Simulation summary

We ran rev-vdW-DF2 on GeSi2C2Sn in Imm2 (remark: doubtful: it includes the strain energy of another functional's geometry) and found that its E_f is 0.27 eV/atom. We ran LAK on HfZrO4 in P212121 (remark: doubtful: it includes the strain energy of another functional's geometry) and found that its E_f is -3.87 eV/atom.